DFT results

Crystal, Space group, System, Functional, Result
orthorhombic AlGa2Mn3, Cmmm, +3% shear strain between [010] and [001], GGA-PBEsol, minimum optical phonon frequency ω_min at the Γ point (imaginary modes negative) 161.1 cm⁻¹
trigonal Sn2ZrSe4Te2, P3m1, +1.5% biaxial strain in the (0001) plane, rVV10, minimum optical phonon frequency ω_min at the Γ point (imaginary modes negative) 15.36 cm⁻¹
rhombohedral In2CdSiO6, R-3, -, r²SCAN, minimum optical phonon frequency ω_min at the Γ point (imaginary modes negative) 101.3 cm⁻¹; average ε∞ 4.281; polarization-averaged long-wavelength refractive index 2.069
Zn2As2O7, C2/m, at 15 GPa, HSE, minimum optical phonon frequency ω_min at the Γ point (imaginary modes negative) -116.0 cm⁻¹
monoclinic VSnS4, P2/m, -, rVV10, minimum optical phonon frequency ω_min at the Γ point (imaginary modes negative) -122.8 cm⁻¹
cubic Lu3MgO, Pm-3m, -, LDA, minimum optical phonon frequency ω_min at the Γ point (imaginary modes negative) 99.53 cm⁻¹
tetragonal AuRuMo, I4mm, -, PET-OMAD-S (machine-learned potential), minimum optical phonon frequency ω_min at the Γ point (imaginary modes negative) 138.2 cm⁻¹
B2 InRh, -, -3% biaxial strain in the (001) plane, r²SCAN, minimum optical phonon frequency ω_min at the Γ point (imaginary modes negative) 169.9 cm⁻¹
rhombohedral SnSb2Se2Te2, R3m, -, rVV10, minimum optical phonon frequency ω_min at the Γ point (imaginary modes negative) 26.92 cm⁻¹
La4Zn3Ga, R-3m, -, HSE, minimum optical phonon frequency ω_min at the Γ point (imaginary modes negative) 64.57 cm⁻¹
orthorhombic perovskite GaLaO3, -, +3% shear strain between [001] and [010], r²SCAN, minimum optical phonon frequency ω_min at the Γ point (imaginary modes negative) 65.05 cm⁻¹
orthorhombic Al4GeHfO10, Amm2, at 10 GPa, GGA-PBEsol, minimum optical phonon frequency ω_min at the Γ point (imaginary modes negative) 123.1 cm⁻¹